formula; symmetry; system; functional; remark; calculated bandgap [eV]
Cd₄HgSTe₄; R3m; (112̄0) surface, film 9.0 angstroms in thickness; HISS; -; 2.2
CdHg₄Se₄Te; I4̄m2; -; HSE06 hybrid DFT; -; 0.0
V-Ru-Zn compound VRu₂Zn; Immm; -; PBEsol+DMFT; -; 0.0
lithium metaplumbate; -; film, in (010) orientation,, ≈14 Å thick, Pb → Cr substitution at the outermost Pb sites; HISS+SOC; -; 2.7
Mg-Sc compound Mg₅Sc₄; I4/mmm; -; HSE06 hybrid DFT; -; 0.0
Mn-Fe-Co compound MnFe₅Co₂; Cmm2; (010) surface, film 5.9 angstroms in thickness; DFT (PBEsol); doubtful; 0.0
NbMo; P4/nmm; (100) surface, 4.5 Å film; r2SCAN+SOC; -; 0.0
Mg-In compound Mg₅In; R32; -; DFT (PBEsol); -; 0.0